Calculated properties

the Sr2Bi2ZnTi3O12 (10-10) surface [R3] was studied in r2SCAN meta-GGA, where its γ_surf equals 1.00 J m-2. Within r2SCAN meta-GGA, ordered Sr0.25Ca0.75Sb [P-62m] is found to have a ΔH_f of -1.11 eV/atom. Within r2SCAN meta-GGA, shandite-type Pd3Pb2S2 is found to have a shear modulus G of 22 GPa and a tensile modulus of 60 GPa. Within r2SCAN, for the best-conducting or the mean polarisation, Na3AgGaVO4 [R3m] (wavelength: 633, thickness: 10) is found to have a lowest plasmon energy (best-conducting or mean polarization) of 2.45 eV. RbTcN2 [Fd-3m] was studied in r2SCAN meta-GGA, where its V/N equals 19.4 Å3/atom. Within an independent-particle absorption spectrum (r2SCAN, shifted to HSE06's gap), AlTa2O6 [P4_2/mnm] is found to have an independent-particle birefringence Δn in the long-wavelength limit of 0.611, a spread in the absorption edge across light polarizations of 0.06 eV, a n(0) (IPA) of 2.41, a high-frequency dielectric constant ε_∞ in the independent-particle approximation of 5.83, a maximum theoretical power conversion efficiency (PCE) of a solar absorber layer 50 nm thick of 15.1 % and a theoretical absorption onset relative to the band gap of 0.07 eV. Within HSE06 hybrid DFT, Ca2Ti3O8 [Cmmm] is found to have a theoretical minimum direct band gap of 3.53 eV. AlSi2ON3 [P2_1/m] was studied in DFT (PBEsol), where its V/N equals 10.9 Å3/atom. LiBe2BO4 [Pmn2_1] was studied in r2SCAN meta-GGA, where its shear modulus G equals 141 GPa and its tensile modulus equals 342 GPa. Bi2TeSe2 [P-3m1] (carriers: holes) was studied in PBEsol, with HSE06's band energies, where its acoustic-phonon share of the inverse hole mobility 1/μ_h (nearest 5%) equals 5 % and its hole density-of-states effective mass (HSE06 bands) equals 2.28 m_0. the BaIn2Se4 (011) surface [Fddd] was studied in r2SCAN meta-GGA, where its γ_surf equals 0.35 J m-2. Ba3CoN3 [P6_3/m] was studied in r2SCAN meta-GGA, where its ρ_calc equals 5.33 g/cm³, its E_hull (compound itself excluded from the hull) equals -17 meV atom⁻¹ and its cohesive energy equals 4.21 eV/atom. Within r2SCAN meta-GGA, Co5CdIn10 [P2/m] (remark: the magnetic order is undecided) is found to have a net magnetization of 0.20 μ_B/atom. Measurements on CuNb2O6 (phase not stated) find a static permittivity of 17.1 (ceramic, at 7.4 GHz). CuNb2O6 [P2_1/c] was studied in r2SCAN+U, with HSE06's ε∞, where its low-frequency dielectric constant equals 29.5. Within r2SCAN+rVV10, SrCa3Sb4S8F4 [P1] is found to have a V/N of 21.2 Å3/atom. the Ba2SnSbN (01-12) surface [R3m] was studied in r2SCAN+rVV10 (remark: may be polar), where its γ_surf equals 0.59 J m-2. Within r2SCAN meta-GGA, Ag2InAlSe4 [I-4] is found to have a high-frequency dielectric constant ε_∞ (r2SCAN) of 6.95. Tl2SiTe3 [P2_1/c] (temperature: 300) was studied in r2SCAN+rVV10, where its lattice contribution to the thermal conductivity at 300 K, maximized over direction (Boltzmann equation, r2SCAN functional) equals 0.32 W/(m·K), its κ_L (avg., isotopically pure, 300 K, r2SCAN-BTE) equals 0.28 W/(m·K), its r2SCAN BTE 4ph share of heat-carrying phonon scattering at T = 300 K equals 15.0 %, its r2SCAN BTE mean free path Λ_50 at 50% thermal conductivity accumulation at 300 K equals 12.9 nm, its κ_ph,a (300 K, r2SCAN BTE) equals 0.31 W/(m·K) and its BTE-calculated b-direction phonon thermal conductivity κ_ph at 300 K in r2SCAN equals 0.24 W/(m·K). Li2BeSnTe4 [Pc] was studied in r2SCAN+rVV10, where its shear modulus G equals 14 GPa and its tensile modulus equals 37 GPa. Within r2SCAN meta-GGA, Ti4MoN3 [Cmcm] is found to have a ΔH_f of -1.47 eV/atom. Within HSE06 hybrid DFT, MgTa2O6 [P42/mnm] (wavelength: 193) is found to have a real part of the complex refractive index at 193 nm from HSE06 bands of 2.59 and a double refraction at 193 nm calculated from HSE06 hybrid-functional bands of 0.396. MgAlF5 [Immm] was studied in DD-RSH-CAM, where its theoretical difference between the lowest direct and fundamental band gaps (E_dir − E_g) in DD-RSH-CAM equals 0.00 eV. Within r2SCAN meta-GGA, Cs6Te [Fd-3m] is found to have a V/N of 134.0 Å3/atom. rock-salt CsH [Fm-3m] was studied in r2SCAN with independent particles and HSE06's gap, where its Abbe's number equals 14.0, its spread in the absorption edge across light polarizations equals 0.00 eV, its high-frequency dielectric constant ε_∞ in the independent-particle approximation equals 2.81, its maximum theoretical power conversion efficiency (PCE) of a solar absorber layer 500 nm thick equals 2.4 % and its linear absorption coefficient at a wavelength of 589 nm equals 0.00 per μm.